Computed values

| formula | system | method | remark | result |
|---|---|---|---|---|
| gaseous Si(NHSiMe3) | name: (trimethylsilylamido)silicon | G0W0@ωB97X-D3(BJ)//ωB97X-D3(BJ) | not checked against measurements | binding energy of occupied level 13 (counted from the highest, with levels of like energy grouped) 16.6 eV; binding energy of occupied level 14 (counted from the highest, with levels of like energy grouped) 16.8 eV; binding energy of occupied level 15 (counted from the highest, with levels of like energy grouped) 22.2 eV; binding energy of occupied level 16 (counted from the highest, with levels of like energy grouped) 23.0 eV; binding energy of occupied level 17 (counted from the highest, with levels of like energy grouped) 26.1 eV |
| gaseous Rh(thd) | name: (2,2,6,6-tetramethyl-3,5-heptanedionato)rhodium | G0W0@ωB97X-D3(BJ)//ωB97X-D3(BJ) | not checked against measurements; a ground state's spin is unsure; spin-contaminated | binding energy of occupied level 13 (counted from the highest, with levels of like energy grouped) 13.6 eV; binding energy of occupied level 14 (counted from the highest, with levels of like energy grouped) 13.6 eV; binding energy of occupied level 15 (counted from the highest, with levels of like energy grouped) 14.1 eV; binding energy of occupied level 16 (counted from the highest, with levels of like energy grouped) 14.2 eV; binding energy of occupied level 17 (counted from the highest, with levels of like energy grouped) 14.9 eV; binding energy of occupied level 18 (counted from the highest, with levels of like energy grouped) 15.1 eV |
| gaseous ZrCl3(Me-amd) | name: trichloro(N,N'-dimethylacetamidinato)zirconium | G0W0@ωB97X-D3(BJ)//ωB97X-D3(BJ) | not checked against measurements | binding energy of occupied level 13 (counted from the highest, with levels of like energy grouped) 15.1 eV; binding energy of occupied level 14 (counted from the highest, with levels of like energy grouped) 15.5 eV; binding energy of occupied level 15 (counted from the highest, with levels of like energy grouped) 16.5 eV; binding energy of occupied level 16 (counted from the highest, with levels of like energy grouped) 17.1 eV; binding energy of occupied level 17 (counted from the highest, with levels of like energy grouped) 18.1 eV; binding energy of occupied level 18 (counted from the highest, with levels of like energy grouped) 21.9 eV |
| gaseous Ti(GeH3)(NMe2)3 | name: tris(dimethylamido)(germyl)titanium | G0W0@ωB97X-D3(BJ)//ωB97X-D3(BJ) | not checked against measurements | binding energy of occupied level 13 (counted from the highest, with levels of like energy grouped) 19.9 eV; binding energy of occupied level 14 (counted from the highest, with levels of like energy grouped) 22.9 eV; binding energy of occupied level 15 (counted from the highest, with levels of like energy grouped) 27.2 eV |
| gaseous TiCl2(NMe2)2 | name: dichlorobis(dimethylamido)titanium | G0W0@ωB97X-D3(BJ)//ωB97X-D3(BJ) | not checked against measurements | binding energy of occupied level 13 (counted from the highest, with levels of like energy grouped) 16.0 eV; binding energy of occupied level 14 (counted from the highest, with levels of like energy grouped) 16.4 eV; binding energy of occupied level 15 (counted from the highest, with levels of like energy grouped) 20.4 eV; binding energy of occupied level 16 (counted from the highest, with levels of like energy grouped) 23.3 eV; binding energy of occupied level 17 (counted from the highest, with levels of like energy grouped) 23.6 eV; binding energy of occupied level 18 (counted from the highest, with levels of like energy grouped) 27.7 eV |
| gaseous BCl2(dmp) | name: dichloro(3-dimethylaminopropyl)borane | G0W0@ωB97X-D3(BJ)//ωB97X-D3(BJ) | - | binding energy of occupied level 13 (counted from the highest, with levels of like energy grouped) 15.4 eV; binding energy of occupied level 14 (counted from the highest, with levels of like energy grouped) 16.1 eV; binding energy of occupied level 15 (counted from the highest, with levels of like energy grouped) 16.8 eV; binding energy of occupied level 16 (counted from the highest, with levels of like energy grouped) 17.4 eV; binding energy of occupied level 17 (counted from the highest, with levels of like energy grouped) 18.2 eV; binding energy of occupied level 18 (counted from the highest, with levels of like energy grouped) 19.6 eV |
| gaseous Cu(NH2)2 | name: diamidocopper | G0W0@ωB97X-D3(BJ)//ωB97X-D3(BJ) | not checked against measurements | binding energy of occupied level 13 (counted from the highest, with levels of like energy grouped) 14.8 eV; binding energy of occupied level 14 (counted from the highest, with levels of like energy grouped) 15.9 eV; binding energy of occupied level 15 (counted from the highest, with levels of like energy grouped) 16.0 eV; binding energy of occupied level 16 (counted from the highest, with levels of like energy grouped) 25.4 eV; binding energy of occupied level 17 (counted from the highest, with levels of like energy grouped) 25.9 eV |
| gaseous NiF(iPr-amd) | name: (N,N'-diisopropylacetamidinato)fluoronickel | G0W0@ωB97X-D3(BJ)//ωB97X-D3(BJ) | not checked against measurements | binding energy of occupied level 13 (counted from the highest, with levels of like energy grouped) 12.2 eV; binding energy of occupied level 14 (counted from the highest, with levels of like energy grouped) 12.3 eV; binding energy of occupied level 15 (counted from the highest, with levels of like energy grouped) 12.3 eV; binding energy of occupied level 16 (counted from the highest, with levels of like energy grouped) 12.6 eV; binding energy of occupied level 17 (counted from the highest, with levels of like energy grouped) 12.7 eV; binding energy of occupied level 18 (counted from the highest, with levels of like energy grouped) 12.7 eV |
| gaseous NiFCl | name: chlorofluoronickel | G0W0@ωB97X-D3(BJ)//ωB97X-D3(BJ) | not checked against measurements | binding energy of occupied level 13 (counted from the highest, with levels of like energy grouped) 25.3 eV; binding energy of occupied level 14 (counted from the highest, with levels of like energy grouped) 35.6 eV |
| gaseous MoBr(CO)4 | name: bromotetracarbonylmolybdenum | G0W0@ωB97X-D3(BJ)//ωB97X-D3(BJ) | not checked against measurements | binding energy of occupied level 13 (counted from the highest, with levels of like energy grouped) 15.8 eV; binding energy of occupied level 14 (counted from the highest, with levels of like energy grouped) 16.1 eV; binding energy of occupied level 15 (counted from the highest, with levels of like energy grouped) 16.5 eV; binding energy of occupied level 16 (counted from the highest, with levels of like energy grouped) 16.8 eV; binding energy of occupied level 17 (counted from the highest, with levels of like energy grouped) 19.2 eV; binding energy of occupied level 18 (counted from the highest, with levels of like energy grouped) 19.6 eV |
| gaseous GeCl3(NSi2H6) | name: trichloro(disilylamino)germane | G0W0@ωB97X-D3(BJ)//ωB97X-D3(BJ) | - | binding energy of occupied level 13 (counted from the highest, with levels of like energy grouped) 17.2 eV; binding energy of occupied level 14 (counted from the highest, with levels of like energy grouped) 18.9 eV; binding energy of occupied level 15 (counted from the highest, with levels of like energy grouped) 18.9 eV |
| gaseous SiMe3(CH2Ph) | name: (benzyl)trimethylsilane | G0W0@ωB97X-D3(BJ)//ωB97X-D3(BJ) | - | binding energy of occupied level 13 (counted from the highest, with levels of like energy grouped) 16.9 eV; binding energy of occupied level 14 (counted from the highest, with levels of like energy grouped) 18.9 eV; binding energy of occupied level 15 (counted from the highest, with levels of like energy grouped) 19.5 eV |
| gaseous InMe(SiMe3) | name: methyl(trimethylsilyl)indium | G0W0@ωB97X-D3(BJ)//ωB97X-D3(BJ) | not checked against measurements | binding energy of occupied level 13 (counted from the highest, with levels of like energy grouped) 22.0 eV; binding energy of occupied level 14 (counted from the highest, with levels of like energy grouped) 22.9 eV; binding energy of occupied level 15 (counted from the highest, with levels of like energy grouped) 23.0 eV; binding energy of occupied level 16 (counted from the highest, with levels of like energy grouped) 23.4 eV; binding energy of occupied level 17 (counted from the highest, with levels of like energy grouped) 23.7 eV |
| gaseous Cu(OiPr) | name: isopropoxocopper | G0W0@ωB97X-D3(BJ)//ωB97X-D3(BJ) | not checked against measurements | binding energy of occupied level 13 (counted from the highest, with levels of like energy grouped) 15.5 eV; binding energy of occupied level 14 (counted from the highest, with levels of like energy grouped) 18.5 eV; binding energy of occupied level 15 (counted from the highest, with levels of like energy grouped) 22.1 eV; binding energy of occupied level 16 (counted from the highest, with levels of like energy grouped) 23.7 eV; binding energy of occupied level 17 (counted from the highest, with levels of like energy grouped) 28.9 eV |
| gaseous Fe(CO)4(PMe3) | name: tetracarbonyl(trimethylphosphine)iron | G0W0@ωB97X-D3(BJ)//ωB97X-D3(BJ) | not checked against measurements | binding energy of occupied level 13 (counted from the highest, with levels of like energy grouped) 15.8 eV; binding energy of occupied level 14 (counted from the highest, with levels of like energy grouped) 16.3 eV; binding energy of occupied level 15 (counted from the highest, with levels of like energy grouped) 18.2 eV; binding energy of occupied level 16 (counted from the highest, with levels of like energy grouped) 18.6 eV; binding energy of occupied level 17 (counted from the highest, with levels of like energy grouped) 19.2 eV; binding energy of occupied level 18 (counted from the highest, with levels of like energy grouped) 23.2 eV |
| gaseous 4-CF3C6H4NH2 | name: 4-(trifluoromethyl)aniline | G0W0@ωB97X-D3(BJ)//ωB97X-D3(BJ) | - | binding energy of occupied level 13 (counted from the highest, with levels of like energy grouped) 16.3 eV; binding energy of occupied level 14 (counted from the highest, with levels of like energy grouped) 16.4 eV; binding energy of occupied level 15 (counted from the highest, with levels of like energy grouped) 17.7 eV; binding energy of occupied level 16 (counted from the highest, with levels of like energy grouped) 17.7 eV; binding energy of occupied level 17 (counted from the highest, with levels of like energy grouped) 18.8 eV; binding energy of occupied level 18 (counted from the highest, with levels of like energy grouped) 19.6 eV |